At the HSE06 ΔSCF on r2SCAN+rVV10 geometries level, a surface O atom (bonded to H and Al, and to Ti of the adsorbate; 0.7 Å below the adsorbate-free surface's top heavy atom) beside intact adsorbed TiI4 on amorphous Al2O3 with 7.2 OH per nm² (coverage 0.90 per nm²) (remark: its lab check passed, but had no case like this; one small patch, and a learned potential made the glass; the surface is metastable, as it has a lower form; partly dissociated, with a bond stretched by over 18%; a bond of the surface opens) shows a core-level O 1s binding energy (from the vacuum level of the adsorbate-free surface, calibrated to one measured line) of 536.67 eV and a core-level O 1s binding-energy shift (relative to the substrate's own line) of 0.68 eV.
At the PBEsol ΔSCF on r2SCAN+rVV10 geometries level, an O atom (in C8H21HfO4; bonded to H, C and Hf; donating an H bond to O) of reacted Hf(OEt)4 (turned into C8H21HfO4 (with H from the slab, on O)) on α-cristobalite SiO2(101) surface with 4.9 single silanol groups per nm² (coverage 0.61 per nm²) (remark: its lab check passed, but had no case like this; other products may be lower) shows a core-level O 1s binding energy (from the vacuum level of the adsorbate-free surface, calibrated to one measured line) of 538.79 eV and a core-level O 1s binding-energy shift (relative to the substrate's own line) of 0.85 eV.
At the r2SCAN ΔSCF on r2SCAN+rVV10 geometries level, a surface O atom (bonded to 2 Hf, and to Hf of the adsorbate; 0.7 Å below the adsorbate-free surface's top heavy atom) beside the adsorbed product of the step O-H* + O-Hf(NMe2)3* → (O)2Hf(NMe2)2* + HNMe2 (earlier: Hf(NMe2)4 binds at O-H and loses NMe2 as HNMe2) on hydroxylated monoclinic HfO2(-111) surface (2.3 terminal OH/nm², 2.3 bridging OH/nm²) (coverage 0.76 per nm²) (remark: its lab check passed, but had no case like this; the product may have lower forms) shows a core-level O 1s binding energy (from the vacuum level of the adsorbate-free surface, calibrated to one measured line) of 534.78 eV, a core-level O 1s binding-energy shift (relative to the substrate's own line) of -0.42 eV, an initial-state part of the O 1s shift (relative to the substrate's own line) of -0.54 eV and a final-state (screening) part of the O 1s shift (relative to the substrate's own line) of 0.12 eV.
According to RPBE ΔSCF on r2SCAN+rVV10 geometries, a surface O atom (bonded to Ir, and to C and Si of the adsorbate; 1.1 Å above the adsorbate-free surface's top heavy atom) beside reacted SiMe3(NMe2) (split into C4H12NSi (on Ir and O) and CH3 (on O)) on Ir(111), with a quarter layer of O in fcc hollows (2×2) (coverage 0.98 per nm²) (remark: its lab check passed, but had no case like this; other products may be lower) has a core-level O 1s binding energy (from the Fermi level, calibrated to one measured line) of 532.40 eV.
According to r2SCAN ΔSCF on r2SCAN+rVV10 geometries, a surface O atom (bonded to Ru, and to W of the adsorbate; 0.8 Å above the adsorbate-free surface's top heavy atom) beside intact adsorbed WF6 on Ru(0001), with a quarter layer of O in hcp hollows (2×2) (coverage 0.99 per nm²) (remark: its lab check passed, but had no case like this; partly dissociated, with a bond stretched by over 18%; a bond of the surface opens) has a core-level O 1s binding energy (from the Fermi level, calibrated to one measured line) of 530.23 eV.
At the HSE06 ΔSCF on r2SCAN+rVV10 geometries level, an O atom (in C9H21O6Ti; bonded to C and O; accepting an H bond from O) of the adsorbed product of the step O-Ti(OiPr)3* + O3 → O-Ti(OiPr)2(OCMe2-OOOH)* (earlier: Ti(OiPr)4 binds at O-H and loses OiPr as iPrOH) on hydroxylated anatase TiO2(001) at a terminal OH coverage of 4.7 nm⁻² (coverage 0.78 per nm²) (remark: its lab check passed, but had no case like this; the real surface's full reconstruction is left out; the product may have lower forms) shows a core-level O 1s binding energy (from the vacuum level of the adsorbate-free surface, calibrated to one measured line) of 538.39 eV and a core-level O 1s binding-energy shift (relative to the substrate's own line) of 2.63 eV.
At the r2SCAN ΔSCF on r2SCAN+rVV10 geometries level, an O atom (in O2S; bonded to S) of reacted SO2 (inserted into a surface Si-Si bond) on Si(100)-(2×1), with one Cl on each dimer atom (coverage 0.85 per nm²) (remark: its lab check passed, but had no case like this; other products may be lower) shows a core-level O 1s binding energy (from the vacuum level of the adsorbate-free surface, calibrated to one measured line) of 536.36 eV.
According to RPBE ΔSCF on r2SCAN+rVV10 geometries, an O atom (bonded to H and O, and to Rh of the surface) of intact adsorbed H2O2 on pristine rhodium (111) substrate (coverage 1.01 per nm²) (remark: at best metastable, as a reacted form is lower) has a core-level O 1s binding energy (from the Fermi level, calibrated to one measured line) of 532.99 eV.
According to PBEsol ΔSCF on r2SCAN+rVV10 geometries, an O atom (bonded to S, and to Mo of the surface) of intact adsorbed MeSO3H on 0.5 ML O(3-fold hollow)/Mo(110)-(2×1) (coverage 0.89 per nm²) (remark: its lab check passed, but had no case like this; at best metastable, as a reacted form is lower) has a core-level O 1s binding energy (from the Fermi level, calibrated to one measured line) of 532.27 eV.
According to RPBE ΔSCF on r2SCAN+rVV10 geometries, an O atom (bonded to C, and to Ru of the surface; one of 3 alike) of intact adsorbed tricarbonyl(2,3-dimethylbutadiene)ruthenium on bare RuAl(110) (coverage 1.00 per nm²) (remark: its lab check passed, but had no case like this; at best metastable, as a reacted form is lower) has a core-level O 1s binding energy (from the Fermi level, calibrated to one measured line) of 530.94 eV.